DFT results

With r²SCAN with semicore states, we obtain for a Ga atom (bonded to 4 O at 1.86 to 1.90 Å) (the lower in coupling of 2 such) in a-In–Ga–Zn–O with cation ratio In:Ga:Zn = 1:4:1 (pristine, quenched model 1) (remark: such values missed their lab check; a learned potential made the glass) a quadrupole coupling C_Q of ⁷¹Ga of -10.3 MHz. With DFT (r2SCAN), we obtain for an O atom (bonded to 2 In and 1 Ga; 2.56 Å from the defect) at interstitial H (charge -1; as H on metal; nearest metals Ga at 1.6 Å, Ga at 2.0 Å, Ga at 2.8 Å, In at 3.2 Å and In at 3.2 Å) in amorphous In-Ga oxide (In:Ga = 1:1) (remark: not checked against measurements; a learned potential made the glass; usually not the lowest form at this charge; without the cell's charged background, about 0.2 eV higher per unit of positive charge; with the core hole its sign may differ) an initial-state O 1s binding-energy shift (relative to its element's mean in the defect-free film) of -0.25 eV and an initial-state O 1s binding-energy shift (relative to the same atom without the defect) of -0.10 eV. Calculations on the reaction SiBr3I* → SiBr2I* + Br* on Si-terminated ZrSi2(021) (axes c < a < b) with harmonic transition-state theory on RPBE//rev-vdW-DF2 (remark: the path may rise further; only an estimate, as no saddle converged; the reactant is unbound in this method, so this means little) yield a log10 of the forward rate constant in s⁻¹ (200 °C) of 11.1, a log10 of the forward rate constant in s⁻¹ (300 °C) of 11.3 and a log10 of the forward rate constant in s⁻¹ (400 °C) of 11.4. With r²SCAN with HSE06 band edges, we obtain for a substitutional magnesium impurity at the silicon site in 3C-SiC (dopant-favourable growth limit, (Δμ_Mg, Δμ_Si) = (-0.01, -0.59) eV with respect to the elements) (remark: not checked against measurements) a formation energy with Fermi level at valence band top (charge -2) of 6.53 eV. With rev-vdW-DF2//r²SCAN+rVV10, we obtain for the reaction Mo(NtBu)2(NMe2)2 → Mo(NtBu)2(NMe2)* + NMe2* (Mo(NtBu)2(NMe2)2 = bis(tert-butylimido)bis(dimethylamido)molybdenum) at a full inhibitor layer of trimethoxy(propyl)silane (bound by Si(nPr)(OMe)3 → SiC5H13O2* + CH3O*; 1.7 per nm²), less one molecule per cell, on clean TiN(100) surface (1.78 nm² surface unit cell) (remark: not checked against measurements; from a constrained structure, not a true saddle) a transition-state energy (relative to the separated reactants) of 1.06 eV, an activation barrier (from the adsorbed state) of 1.44 eV and a shift of the transition-state energy by the inhibitor (inhibited less uninhibited surface, each at its best site) of 3.24 eV. Calculations on a HCHO surface species on C54-TiSi₂(131) with Si and Ti in the outermost layer (axis lengths a < b < c) with detailed balance with unit sticking on r²SCAN+rVV10//rev-vdW-DF2 (remark: the same calculation in rev-vdW-DF2 missed its lab check on binding energies) yield a log10 of the desorption rate constant in s⁻¹ (200 °C) of -8.1, a log10 of the desorption rate constant in s⁻¹ (300 °C) of -3.7 and a log10 of the desorption rate constant in s⁻¹ (400 °C) of -0.6. With CCSD(T)//ωB97X-D3(BJ), we obtain for the gas-phase dissociative electron attachment e⁻ + GaBr → Ga + Br⁻ (remark: not checked against measurements) a thermochemical threshold energy at 0 K of 0.85 eV. With ωB97M-V//ωB97X-D3(BJ), we obtain for the gas-phase dissociative electron attachment e⁻ + SiH(OH) → Si(OH)⁻ + H (remark: not checked against measurements) a thermochemical threshold energy at 0 K of 2.86 eV. With r²SCAN + SOC, we obtain for Hf₅Rh₂In₄ (Pbam, no. 55) (r²SCAN meta-GGA geometry, axes labelled b, a, c from longest to shortest) a ballistic conductance per area (across the (001) plane) of 0.361 ×10¹⁵ S/m², a ballistic conductance per area (across the (100) plane) of 0.117 ×10¹⁵ S/m², a ballistic conductance per area (across the (010) plane) of 0.0691 ×10¹⁵ S/m², a ballistic conductance per area (across the (110) plane) of 0.111 ×10¹⁵ S/m², a ballistic conductance per area (across the (101) plane) of 0.334 ×10¹⁵ S/m² and a ballistic conductance per area (across the (011) plane) of 0.355 ×10¹⁵ S/m². With transition-state theory on HSE06-D3(BJ)//r²SCAN+rVV10 with a CCSD(T) cluster correction, we obtain for the etch step (*O)2(*SiH)SiH + HCl(g) → (*O)(*SiH)SiHCl + *OH (HCl breaking the Si-O back bond; O inserted in two of its back bonds) on Si(100)-(2×1), with one H on each dimer atom (1.18 nm² cell) (remark: r2SCAN+rVV10 missed its lab check on barriers) a log10 of the rate of crossing the barrier in s⁻¹ (from the gas at 1 Torr, per free site, 25 °C) of -7.4, a log10 of the rate of crossing the barrier in s⁻¹ (from the gas at 1 Torr, per free site, 250 °C) of -3.3, a log10 of the rate of crossing the barrier in s⁻¹ (from the gas at 1 Torr, per free site, 600 °C) of -1.0, a log10 of the rate constant of crossing the barrier in s⁻¹ (from the adsorbed state, 25 °C) of -2.0, a log10 of the rate constant of crossing the barrier in s⁻¹ (from the adsorbed state, 250 °C) of 3.8 and a log10 of the rate constant of crossing the barrier in s⁻¹ (from the adsorbed state, 600 °C) of 6.9. Calculations on a Ga atom (with a share of the trapped electrons; neighbours O at 1.92, 1.93 and 1.96 Å; nearest metal Zn at 2.49 Å; 1.6 Å from the defect) at an O vacancy holding one H (charge -1; as H on metal; the missing O was bonded to 2 Ga and 1 Zn; nearest metals Ga at 1.6 Å, Zn at 1.6 Å, Ga at 1.9 Å, Zn at 3.6 Å and Ga at 3.8 Å) in a-InGaZnO₄ with HSE06 ΔSCF on r²SCAN geometries (remark: not checked against measurements; a learned potential made the glass; metals trap two of the electrons, and in HSE06 such forms are almost never as stable as charge +1; includes a lasting rearrangement of the glass; without the cell's charged background, about 0.2 eV higher per unit of positive charge) yield a core-level Ga 2p binding-energy shift (relative to its element's mean in the defect-free film) of -0.48 eV. With r²SCAN+rVV10, we obtain for a polar Pca2_1 Hf₀.₅Zr₀.₅O₂(001) slab between the (110) faces of two molybdenum electrodes shorted together (8 cation planes thick, ordered alloy, bcc Mo strained to fit the film, abrupt single-domain model, polarization counted from cubic fluorite, with 1/2 O removed and 1/2 F added for each outermost cation at its top interface, polarized toward the top interface, planes counted from the interface that the polarization points away from) (remark: not checked against measurements) a density of states at the Fermi level in cation plane 1 of 0.092 per eV per cation, a density of states at the Fermi level in cation plane 2 of 0.0051 per eV per cation, a density of states at the Fermi level in cation plane 3 of 0.00026 per eV per cation, a density of states at the Fermi level in cation plane 4 of 2.3e-05 per eV per cation, a density of states at the Fermi level in cation plane 5 of 5.1e-05 per eV per cation and a density of states at the Fermi level in cation plane 6 of 0.00064 per eV per cation. With PBEsol on HSE06 geometries, we obtain for an O vacancy (charge 0; 5.5 Å into the amorphous SiO2 from the interface; nearest its centre are Si at 1.3 Å, Si at 1.4 Å and O at 2.4 Å) in a stack of SiO₂ on (110)-oriented Si₀.₇₅Ge₀.₂₅ strained to match the silicon lattice (remark: atoms' shifts narrowly missed their lab check; one small model of the interface) an initial-state O 1s binding-energy shift caused by the defect (one atom 3.2 Å from the defect's centre) of 0.07 eV, an initial-state O 1s binding-energy shift caused by the defect (one atom 3.5 Å from the defect's centre) of 0.05 eV, an initial-state Si 2p binding-energy shift caused by the defect (one atom 3.8 Å from the defect's centre, the lower in value of 2 sorts there) of 0.02 eV, an initial-state Si 2p binding-energy shift caused by the defect (one atom 3.8 Å from the defect's centre, the higher in value of 2 sorts there) of 0.08 eV, an initial-state Si 2p binding-energy shift caused by the defect (one atom 4.0 Å from the defect's centre, the lower in value of 2 sorts there) of 0.03 eV and an initial-state Si 2p binding-energy shift caused by the defect (mean over 2 atoms 4.0 Å from the defect's centre, the higher in value of 2 sorts there) of 0.10 eV. With PBE0-D3(BJ)/SMD//B3LYP-D4 with no outer waters, we obtain for the aqueous conversion of [Co(HPO4)(H2O)5] (octahedral, quartet, ligand bound by 1 phosphoryl O, protonated at phosphoryl O) to [Co(HPO4)(H2O)4] (octahedral, quartet, ligand bound by 2 phosphoryl O, protonated at phosphoryl O) (balanced by liquid water; ligand, in any protonation state: phosphate) (remark: not checked against measurements; a structure keeps a stray imaginary mode) a standard Gibbs energy change at 25 °C of 12.3 kJ/mol. With ωB97X-D3(BJ), we obtain for the transition state of the gas-phase protolysis Pt(MeCp)(CH3)3 + HCl → Pt(MeCp)(CH3)2Cl + CH4 (singlet path, step 1 of 2) a magnitude of the imaginary frequency of 590 cm-1, a Pt-H distance (additional bond between the two reactants) of 1.92 Å, a Pt-H Mayer bond order (additional bond between the two reactants) of 0.16 and a total Hirshfeld charge on the first reactant's atoms of 0.46 e. Calculations on an O atom (bonded to 1 Ga and 3 Zn; 2.62 Å from the defect) at interstitial H (charge -1; as H on metal; nearest metals Zn at 1.6 Å, Ga at 2.4 Å, Zn at 2.8 Å, Zn at 2.9 Å and Zn at 3.0 Å) in a-In–Ga–Zn–O with cation ratio In:Ga:Zn = 1:3:6 with HSE06 on r²SCAN geometries (remark: such values missed their lab check; a learned potential made the glass; usually not the lowest form at this charge; the sign means little, as η is near 1) yield a quadrupole coupling C_Q of ¹⁷O of -3.25 MHz. Calculations on the reaction Si-O + H2O → Si-OH + H-O of one molecule with one Si-O bond in carbon-doped oxide (SiCOH) with one CH3 per Si (amorphous Si₂₂C₂₂O₃₃H₆₆ model) (one 1.65 Å bond screened for low saddle-point and product energies, nearest neighbours 3 O plus 1 C for the attacked Si and 2 Si for the leaving O, whose bond angle is 128°) with rev-vdW-DF2 on r²SCAN+rVV10 geometries (remark: the same calculation in r2SCAN+rVV10 missed its lab check on reaction energies; the glass is a bond-switching model) yield a reaction energy (from the free gas and the empty glass, negative if favourable) of -0.56 eV. Calculations on near-interface oxygen vacancy in a-HfO₂/a-InGa₃Zn₂O₈ (0.1 Å from interface 2 in a-HfO₂, coordinated by 2 Hf, 1 In and 1 Zn) with hybrid DFT (HSE06) (remark: one site in one model; one charge is only metastable; the defect moves or rebonds away from this site; not converged with the cell's size; a lower structure may be missing; this method missed its lab check) yield a transition level above valence band of amorphous HfO2 (+2/0) of 3.44 eV and a transition level below conduction band of amorphous HfO2 (+2/0) of 2.12 eV. With r²SCAN+rVV10//rev-vdW-DF2, we obtain for Co(CH₂CHCH₂)(CO)₂ on Co/Si-terminated CoSi(100) in the presence of preadsorbed CO (3.8 × 10¹⁴ cm⁻²) (1.56 nm² surface supercell) (remark: the same calculation in rev-vdW-DF2 missed its lab check on clean surfaces; the energy of spin polarization is rev-vdW-DF2's; an adsorbed state may be short-lived; the slab's lower magnetic state isn't used) a formation energy (against Co(s), CH4(g), H2O(g) and H2(g)) of 5.16 eV. With ωB97M-V//r²SCAN+rVV10, we obtain for PCl₃/a-Al₂O₃ with 7.2 surface OH groups per nm² (molecular adsorbate, areal density 0.90 nm⁻²) (remark: not checked against measurements; one small patch, and a learned potential made the glass; the surface is metastable, as it has a lower form; at best metastable, as a reacted form is lower in r2SCAN+rVV10) an adsorption energy (negative if bound) of -0.76 eV. Calculations on the cyclo-CH₂CH₂CH₂CH₂CH₂CH adsorption structure on W(110) with rev-vdW-DF2 (remark: this method missed its lab check) yield a formation energy (against CH4(g) and H2(g)) of 3.50 eV. With ωB97X-D3(BJ), we obtain for gaseous NClBr (name: bromochloronitrogen) a harmonic wavenumber (mode 1 of 3 in ascending order) of 270 cm-1, a harmonic wavenumber (mode 2 of 3 in ascending order) of 633 cm-1 and a harmonic wavenumber (mode 3 of 3 in ascending order) of 762 cm-1. With scalar-relativistic MP2, we obtain for a pair of neutral Pt atoms in vacuum (vs. E_cm, classical scattering on the repulsive part of V(r), lowest state found) (remark: not checked against measurements) a momentum-transfer cross section (at 100 eV) of 5.55 Å² and a momentum-transfer cross section (at 300 eV) of 3.77 Å². Calculations on CH3CHOH adsorbed on Ru(0001) precovered with 1.3 PhEt per nm² (1.59 nm² cell, PhEt: ethylbenzene) with RPBE//rev-vdW-DF2 (remark: the same calculation in rev-vdW-DF2 missed its lab check on clean surfaces) yield a formation energy (against CH4(g), H2O(g) and H2(g)) of 2.68 eV.